Calculated properties

## CuF7Ru in No. 74
r²SCAN and HSE06 results
highest LO frequency of the IR-active modes: 747 cm-1

## Y3SbO7 in Cmcm, holes
HSE06 with spin–orbit coupling results
Seebeck coefficient (1e+18 cm⁻³ doping, 900 K): 723 uV/K
Seebeck coefficient (1e+19 cm⁻³ doping, 900 K): 525 uV/K
Seebeck coefficient (1e+20 cm⁻³ doping, 900 K): 329 uV/K
Seebeck coefficient (1e+21 cm⁻³ doping, 900 K): 150 uV/K

## Ca2Na3O6Ta in No. 70, at 600 K
DFT-r2SCAN results
median MFP of heat-carrying phonons: 20 nm
v_median of heat-carrying phonons: 3.4 km s⁻¹
median relaxation time τ of the heat carriers: 5.0 ps

## InLaTe2 in No. 38
r²SCAN+rVV10 and r²SCAN results
elastic stiffness constant C11: 84.5 GPa
elastic stiffness constant C12: 41.0 GPa
elastic stiffness constant C13: 30.4 GPa
elastic stiffness constant C22: 89.5 GPa
elastic stiffness constant C23: 25.6 GPa
elastic stiffness constant C33: 100 GPa

## As3In4P in No. 215, at 600 K
r²SCAN+rVV10 results
frequency at 50% cumulative lattice thermal conductivity: 33 cm-1
frequency at 90% cumulative lattice thermal conductivity: 69 cm-1

## Sr5Sn3 in I4/mcm
DFT-r2SCAN results
average second-order on-site IFC of Sr atoms: 48 N/m
average second-order on-site IFC of Sn atoms: 63 N/m

## CrVO4-type O4PTi in No. 63
r²SCAN+U results
rms displacement of O along the a axis at 298 K: 0.078 angstrom
r.m.s. amplitude of vibration of oxygen parallel to the b axis at 298 K: 0.079 angstrom
root-mean-square displacement of oxygen along the c axis at 298 K: 0.081 angstrom

## NiO3Pt in No. 148
r²SCAN+U results
F_vib including zero-point energy at 50 K: 72 meV/atom
F_vib including zero-point energy at 100 K: 71 meV/atom
F_vib including zero-point energy at 200 K: 63 meV/atom
F_vib including zero-point energy at 298 K: 49 meV/atom
F_vib including zero-point energy at 600 K: -30 meV/atom
F_vib including zero-point energy at 1000 K: -189 meV/atom

## P2Se6Te in No. 146
r²SCAN+rVV10 and r²SCAN results
valence-band Fröhlich constant: 1.77
hole polaron binding energy: 38 meV
effective mass of the hole polaron: 2.4 m0
average ħω_LO: 21 meV

## AgAlO4Si in No. 82
DFT-r2SCAN results
root-mean-square displacement of oxygen along the c axis at 298 K: 0.107 angstrom
square root of the mean-square displacement (MSD) of O along an axis normal to c at 298 K: 0.095 angstrom

## anticotunnite Li2O, mobile electrons
HSE06 with spin–orbit coupling results
Seebeck coefficient (1e+18 cm⁻³ doping, 600 K): -552 uV/K
Seebeck coefficient (1e+19 cm⁻³ doping, 600 K): -355 uV/K
Seebeck coefficient (1e+20 cm⁻³ doping, 600 K): -171 uV/K
Seebeck coefficient (1e+21 cm⁻³ doping, 600 K): -49 uV/K

## BiNa3O4 in No. 13, hole transport
r²SCAN with spin–orbit coupling results
remark: The holes are so heavy that they may hop rather than move in bands, which the calculation assumes
Seebeck coefficient (1e+18 cm⁻³ doping, 300 K): 766 uV/K
Seebeck coefficient (1e+19 cm⁻³ doping, 300 K): 567 uV/K
Seebeck coefficient (1e+20 cm⁻³ doping, 300 K): 370 uV/K
Seebeck coefficient (1e+21 cm⁻³ doping, 300 K): 180 uV/K

## Sr3ScCrO6 in R-3c
r²SCAN+U results
rms vibrational amplitude of strontium along a single axis at T = 0 K: 0.038 angstrom
rms vibrational amplitude of scandium along a single axis at T = 0 K: 0.039 angstrom
rms vibrational amplitude of chromium along a single axis at T = 0 K: 0.036 angstrom
rms vibrational amplitude of oxygen along a single axis at T = 0 K: 0.056 angstrom

## HgRb2SnTe4 in No. 121
r²SCAN with spin–orbit coupling results
remark: The undoped crystal's own electrons and holes change the coefficient by 10 μV/K or more up to 10¹⁸ per cm³ at 600 K and up to 10¹⁹ at 900 K, and the second set's often at heavier doping and lower temperature too. Those values, of which some even have their sign reversed, hang on the gap, and on giving electrons and holes the same relaxation time. r2SCAN usually makes a gap too narrow. HSE06 gives these bands a gap of 1.00 eV
intrinsic σ/τ at room temperature: 8.2e-06 ×10¹⁸ per Ω m s
intrinsic σ/τ at 600 K: 0.0097 ×10¹⁸ per Ω m s
intrinsic σ/τ at 900 K: 0.13 ×10¹⁸ per Ω m s

## LuY15O24 in C2
DFT-r2SCAN results
upper bound on the polarization switching barrier: 161 meV/atom
polar well depth ΔE per atom (upper bound): 123 meV/atom
upper bound on the ideal switching field: 62.0 MV/cm
energy of the nonpolar reference structure relative to the polar phase: 161 meV/atom

## HfTiSi2O8 in I-4m2, at 300 K
DFT-r2SCAN results
lattice thermal conductivity along the a axis: 10 W/(m·K)
κph ∥ b: 10 W/(m·K)
κL along c: 9.4 W/(m·K)

## Br4Nb in No. 12, at 300 K
r²SCAN+rVV10 results
median MFP of heat-carrying phonons: 13 nm
v_median of heat-carrying phonons: 1.7 km s⁻¹
median relaxation time τ of the heat carriers: 7.8 ps

## NiP4Si3 in No. 121
DFT-r2SCAN results
F_vib including zero-point energy at 50 K: 60 meV/atom
F_vib including zero-point energy at 100 K: 59 meV/atom
F_vib including zero-point energy at 200 K: 50 meV/atom
F_vib including zero-point energy at 298 K: 34 meV/atom
F_vib including zero-point energy at 600 K: -54 meV/atom
F_vib including zero-point energy at 1000 K: -227 meV/atom

## PbSnTe2 in No. 166
r²SCAN+rVV10 results
gravimetric heat capacity at constant volume (298 K): 0.170 kJ/(kg K)

## V2WO8 in Cm, electrons
HSE06 with spin–orbit coupling results
Seebeck coefficient (1e+18 cm⁻³ doping, 900 K): -736 uV/K
Seebeck coefficient (1e+19 cm⁻³ doping, 900 K): -538 uV/K
Seebeck coefficient (1e+20 cm⁻³ doping, 900 K): -339 uV/K
Seebeck coefficient (1e+21 cm⁻³ doping, 900 K): -141 uV/K

## GaRuSbO6 in P42nm, at 300 K
DFT-r2SCAN results
frequency at 50% cumulative lattice thermal conductivity: 96 cm-1
frequency at 90% cumulative lattice thermal conductivity: 221 cm-1

## Ca4N4Si in No. 14, at 300 K
DFT-r2SCAN results
lattice thermal conductivity along the a axis within a single 100 nm grain: 3.1 W/(m·K)
κL ∥ b (within one 100 nm grain): 2.4 W/(m·K)
intragranular κ_lat along the c axis (grain size 100 nm): 2.2 W/(m·K)

## O4PY in No. 14, mobile electrons
r²SCAN with spin–orbit coupling results
Seebeck coefficient (1e+18 cm⁻³ doping, 900 K): -789 uV/K
Seebeck coefficient (1e+19 cm⁻³ doping, 900 K): -591 uV/K
Seebeck coefficient (1e+20 cm⁻³ doping, 900 K): -394 uV/K
Seebeck coefficient (1e+21 cm⁻³ doping, 900 K): -204 uV/K

## double perovskite LiNd2O6Os
DFT-r2SCAN results
F_vib including zero-point energy at 50 K: 62 meV/atom
F_vib including zero-point energy at 100 K: 60 meV/atom
F_vib including zero-point energy at 200 K: 50 meV/atom
F_vib including zero-point energy at 298 K: 32 meV/atom
F_vib including zero-point energy at 600 K: -59 meV/atom
F_vib including zero-point energy at 1000 K: -237 meV/atom